First-principles data

r2SCAN+rVV10 predicts that non-crystalline Si$_{19}$B$_{28}$C$_{53}$ (at.%, density 2.455 g/cm³) (remark: a learned potential made the glass) has an elastic modulus (E) of 259.310 GPa, an avg. bond length of 1.724 Å, an energy of formation ΔE$_f$ of 0.333 eV per atom and a calculated pressure of -5.461 GPa. r2SCAN+rVV10 gives amorphous Si59N41 at 2.867 g/cm³ (remark: a learned potential made the glass) an elastic modulus (E) of 199.078 GPa, an avg. bond length of 1.943 Å, an energy of formation ΔE$_f$ of -0.620 eV per atom and a calculated pressure of 1.111 GPa. r2SCAN+rVV10 gives non-crystalline Si$_{37}$C$_{63}$ (at.%, density 2.008 g/cm³) (remark: a learned potential made the glass) an elastic modulus (E) of 139.534 GPa, an avg. bond length of 1.824 Å, an energy of formation ΔE$_f$ of 0.520 eV per atom and a calculated pressure of -5.004 GPa.